{"formula": "AlGa₅As₅Sb", "sg": "Pm", "case": "neutral aluminum-on-gallium antisite defect (site 1 of 5), 24-atom cell, from the pure elements", "xc": "SevenNet-0 (machine-learned potential)", "formation energy [eV]": -0.3}
{"formula": "SrTeF₆(1 0 0)", "sg": "C2/m", "case": "8.9 Å film", "xc": "r2SCAN+D3(BJ)+SOC", "ionization energy [eV]": 7.8}